[r2SCAN+rVV10] bcc elemental antimony(310) (remark: perhaps lowered by a distortion): surface energy = 0.20 J/m²
[r2SCAN with independent particles and HSE06's gap, where absorption reaches 1 per μm] Mg2CdO3 (space group P-3m1), gap: HSE06, wavelength: 589, thickness: 500 (remark: by direct transitions alone, 0.35 eV above the indirect gap): photon energy at which absorption reaches 1 per μm = 4.15 eV
[HSE06, with a core hole and no reference] orthorhombic barium cerium oxide (space group Pnma): mean O 1s binding energy with a core hole in HSE06 = 525.70 eV
[HSE06] half-Heusler ErNiBi (space group F-43m), temperature: 300: lattice thermal conductivity along c at 300 K by the Boltzmann equation in HSE06 = 11.74 W/(m K)
[r²SCAN] intermetallic UNi8(301) (space group I4/mmm), no spin: work function = 4.39 eV
[r2SCAN+U] yttrium silver chromium oxide (YAgCr2O8) (space group I-4m2), temperature: 300: lattice thermal conductivity along c at 300 K by the Boltzmann equation in r2SCAN+U = 2.27 W/(m K)
[r²SCAN] zirconium iron silicide (Zr3Fe4Si4) (space group Immm): width of the hyperbolic range of photon energy = 0.00 eV, chroma C* = 3, lightness L* = 76, redness a* = 0.00, yellowness b* = 3.3, least plasma energy over polarisations = 1.38 eV
[strained cells' levels (r2SCAN, without spin-orbit coupling)] sodium zinc sulfide (Na2ZnS2) (space group Ibam): electrons' deformation potential = 3.1 eV